DFT results

| Compound | Space group | Case | Functional | Remark | 300 K lattice thermal conductivity k_⊥c [W/mK] | κ_L ∥ c at room temperature [W/mK] |
|---|---|---|---|---|---|---|
| 4H-silicon carbide | P63mc, hexagonal | Nb atom occupying a C lattice site, 4H polytype, C k site, charge state +1, Nb relaxed off-site, free-carrier scattering neglected, defect concentration 1×10²⁰ cm⁻³ | PBEsol (partly with r2SCAN force constants) + T-matrix and Boltzmann transport | the same calculation in r2SCAN missed its lab check on dopants that give free carriers; the defect's scattering is probably a little low; from a small supercell, whose images affect the defect strongly | 126 | 119 |